According to DFT (r2SCAN), PdAl4Si [R-3m] has a resistivity times mean free path, ρλ (along c) of 27.32 10⁻¹⁶ Ω m².